First-principles data

A neutral N-on-C antisite in HfZr3CN3 (Pmmm) (32-atom cell, from the pure elements) was studied in PET-MAD-S 1.6 (machine-learned potential), where its defect formation energy equals -1.5 eV.
The (11-20) surface of ferroelectric LiTaO3 (R3c) (5.1 Å film) was studied in DFT-PBE, where its ionization potential equals 6.4 eV.
Within DFT-PBEsol, Ni4SiGeO8 (F-43m, no. 216) (remark: doubtful) is found to have an energy of formation of -1.3 eV per atom.
Neutral antisite selenium on the lead sublattice (Se_Pb) in Pb2SSe (R-3m, no. 166) (28 atoms per supercell, pure elements as reference) was studied in MACE-MPA-0 (machine-learned potential), where its defect formation energy equals 2.1 eV.